Within r2SCAN+rVV10 shifted to the HSE06 gap, SiPF (P3m1) is found to have an ordinary refractive index at 589 nm of 2.55 and a refractive index n$_c$ at 589 nm of 1.88.
Within r2SCAN, Ni$_{15}$AlSb$_4$ (P4/mmm) is found to have an avg. Bader vol. (Ni) of 11.7 Å3, an avg. Bader vol. (Al) of 5.5 Å3 and an avg. Bader vol. (Sb) of 16.0 Å3.